First-principles data

Compound; Symmetry; Method; Result
Ga3PtMg3Si2; P-62m; DFT-r2SCAN; "Fermi-level DOS projected onto Pt 5d orbitals (per eV per Pt atom) 0.054; Fermi-level DOS projected onto Ga 4s orbitals (per eV per Ga atom) 0.034; Fermi-level DOS projected onto Ga 4p orbitals (per eV per Ga atom) 0.18; Fermi-level DOS projected onto Si 3p orbitals (per eV per Si atom) 0.32"
AuSc4CSb; Cmcm; DFT-r2SCAN; "Fermi-level DOS projected onto Sc 3d orbitals (per eV per Sc atom) 0.61; Fermi-level DOS projected onto Au 5d orbitals (per eV per Au atom) 0.062; Fermi-level DOS projected onto C 2p orbitals (per eV per C atom) 0.044; Fermi-level DOS projected onto Sb 5s orbitals (per eV per Sb atom) 0.002; Fermi-level DOS projected onto Sb 5p orbitals (per eV per Sb atom) 0.057"
MoPt2Ag; P4/mmm; DFT-r2SCAN; "Fermi-level DOS projected onto Mo 4d orbitals (per eV per Mo atom) 0.98; Fermi-level DOS projected onto Pt 5d orbitals (per eV per Pt atom) 0.43; Fermi-level DOS projected onto Ag 4d orbitals (per eV per Ag atom) 0.076"
SnRh2SrSb; P4/nmm; DFT-r2SCAN; "Fermi-level DOS projected onto Sr 4d orbitals (per eV per Sr atom) 0.41; Fermi-level DOS projected onto Rh 4d orbitals (per eV per Rh atom) 0.55; Fermi-level DOS projected onto Sn 5s orbitals (per eV per Sn atom) 0.056; Fermi-level DOS projected onto Sn 5p orbitals (per eV per Sn atom) 0.44; Fermi-level DOS projected onto Sb 5s orbitals (per eV per Sb atom) 0.044; Fermi-level DOS projected onto Sb 5p orbitals (per eV per Sb atom) 0.43"
Cr3Ta2B4; P21/c; DFT-r2SCAN; "Fermi-level DOS projected onto Ta 5d orbitals (per eV per Ta atom) 0.34; Fermi-level DOS projected onto Cr 3d orbitals (per eV per Cr atom) 1.10; Fermi-level DOS projected onto B 2p orbitals (per eV per B atom) 0.072"
AuPt2Zr; I-4m2; DFT-r2SCAN; "Fermi-level DOS projected onto Zr 4d orbitals (per eV per Zr atom) 0.42; Fermi-level DOS projected onto Pt 5d orbitals (per eV per Pt atom) 0.12; Fermi-level DOS projected onto Au 5d orbitals (per eV per Au atom) 0.038"
GaTcTi2; P4/mmm; DFT-r2SCAN; "Fermi-level DOS projected onto Ti 3d orbitals (per eV per Ti atom) 0.51; Fermi-level DOS projected onto Tc 4d orbitals (per eV per Tc atom) 0.11; Fermi-level DOS projected onto Ga 4s orbitals (per eV per Ga atom) 0.005; Fermi-level DOS projected onto Ga 4p orbitals (per eV per Ga atom) 0.071"
Mg2CuSi; Amm2; DFT-r2SCAN; "Fermi-level DOS projected onto Cu 3d orbitals (per eV per Cu atom) 0.065; Fermi-level DOS projected onto Si 3p orbitals (per eV per Si atom) 0.51"
SnPd12Sc3; P4/mmm; DFT-r2SCAN; "Fermi-level DOS projected onto Sc 3d orbitals (per eV per Sc atom) 0.35; Fermi-level DOS projected onto Pd 4d orbitals (per eV per Pd atom) 0.43; Fermi-level DOS projected onto Sn 5s orbitals (per eV per Sn atom) 0.070; Fermi-level DOS projected onto Sn 5p orbitals (per eV per Sn atom) 0.28"
Ti3CoTe6; R-3; DFT-r2SCAN; "Fermi-level DOS projected onto Co 3d orbitals (per eV per Co atom) 0.32; Fermi-level DOS projected onto Ti 3d orbitals (per eV per Ti atom) 1.19; Fermi-level DOS projected onto Te 5s orbitals (per eV per Te atom) 0.011; Fermi-level DOS projected onto Te 5p orbitals (per eV per Te atom) 0.14"
InTi6Sb; Pm-3; DFT-r2SCAN; "Fermi-level DOS projected onto Ti 3d orbitals (per eV per Ti atom) 0.78; Fermi-level DOS projected onto In 5s orbitals (per eV per In atom) 0.014; Fermi-level DOS projected onto In 5p orbitals (per eV per In atom) 0.15; Fermi-level DOS projected onto Sb 5s orbitals (per eV per Sb atom) 0.007; Fermi-level DOS projected onto Sb 5p orbitals (per eV per Sb atom) 0.074"
Rh7Sc3As4; C2/m; DFT-r2SCAN; "Fermi-level DOS projected onto Sc 3d orbitals (per eV per Sc atom) 0.55; Fermi-level DOS projected onto Rh 4d orbitals (per eV per Rh atom) 0.63; Fermi-level DOS projected onto As 4s orbitals (per eV per As atom) 0.021; Fermi-level DOS projected onto As 4p orbitals (per eV per As atom) 0.32"